Computed values

Task: estimate the HSE06@PBE result for a sheet of InGa3Se2S2 in Pm, monoclinic (1 monolayer).
Answer: theoretical band gap Eg 2.81 eV